First-principles data

With DFT-PBEsol, we obtain for PbCdS2O6 (No. 6) (ε_[001] = +1%, uniaxial) a computed band gap of 2.56 eV.
With GW (G0W0@PBE), we obtain for Pb2TiSnO6 (No. 25) a computed band gap of 3.27 eV.
With GLLB-SC, we obtain for Al2Se3 (R3) a computed band gap of 2.81 eV. When Al2Se3 (wurtzite, P63mc) is measured, the band gap is 3.1 eV (298 K).
Calculations on ordered Ba1.5Sr0.5OI2 (No. 8) with GLLB-SC yield a computed band gap of 6.05 eV.